Simulation summary

Calculations on YCdIn2 [P4/mmm] with r²SCAN yield a lowest principal value of ρ$_{e}$-ph at room temperature from the r2SCAN functional of 10.91 μΩ cm, a r2SCAN electrical resistivity anisotropy ratio (max/min) of 1.09, a r2SCAN electron-phonon resistivity at 77 K in the Ziman approximation of 2.28 μΩ cm, a temperature coefficient of the phonon-limited resistivity at room temperature in r2SCAN of 0.347 % per K, a τ$_{Drude}$(300 K) of 14.8 fs and a Drude plasma frequency calculated with r2SCAN of 5.35 eV. With r²SCAN, we obtain for the Y-Ga-Al compound YGaAl [P$\bar{6}$m2] a lowest principal value of ρ$_{e}$-ph at room temperature from the r2SCAN functional of 18.23 μΩ cm, a r2SCAN electrical resistivity anisotropy ratio (max/min) of 1.83, a r2SCAN electron-phonon resistivity at 77 K in the Ziman approximation of 3.62 μΩ cm, a temperature coefficient of the phonon-limited resistivity at room temperature in r2SCAN of 0.36 % per K, a Drude relaxation time at room temperature (r2SCAN) of 10.4 fs and a Drude plasma frequency calculated with r2SCAN of 4.68 eV. Calculations on MgIr4Al3 [P4/mmm] with r²SCAN yield a lowest principal value of ρ$_{e}$-ph at room temperature from the r2SCAN functional of 1.57 μΩ cm, a r2SCAN electrical resistivity anisotropy ratio (max/min) of 1.06, a r2SCAN electron-phonon resistivity at 77 K in the Ziman approximation of 0.22 μΩ cm, a temperature coefficient of the phonon-limited resistivity at room temperature in r2SCAN of 0.39 % per K, a Drude relaxation time at room temperature (r2SCAN) of 84.7 fs and a Drude plasma frequency calculated with r2SCAN of 5.96 eV. With r²SCAN, we obtain for ZrAs [Fm-3m] a lowest principal value of ρ$_{e}$-ph at room temperature from the r2SCAN functional of 41.04 μΩ cm, a r2SCAN electrical resistivity anisotropy ratio (max/min) of 1, a r2SCAN electron-phonon resistivity at 77 K in the Ziman approximation of 8.12 μΩ cm, a temperature coefficient of the phonon-limited resistivity at room temperature in r2SCAN of 0.348 % per K, a Drude relaxation time at room temperature (r2SCAN) of 3.2 fs and a Drude plasma frequency calculated with r2SCAN of 6.12 eV.